- TaTlLiKSe4 in I222, no. 23: PET-OMAD-S+D3(BJ) (machine-learned potential) wavenumber of the lowest-lying optical phonon at the Brillouin zone centre (negative if imaginary) 25.31 cm^-1
- CdSb2 in P43212: PET-OMAD-S+D3(BJ) (machine-learned potential) wavenumber of the lowest-lying optical phonon at the Brillouin zone centre (negative if imaginary) 15.28 cm^-1
- ordered TiMoS2.5Te1.5 in P3m1, no. 156, uniaxial [1-100] strain of +0.75%: r2SCAN+D3(BJ) wavenumber of the lowest-lying optical phonon at the Brillouin zone centre (negative if imaginary) 16.10 cm^-1
- beta-Ni4Mo, biaxial ε_∥ = -3%, (001) plane: HSE06 hybrid DFT wavenumber of the lowest-lying optical phonon at the Brillouin zone centre (negative if imaginary) 188.6 cm^-1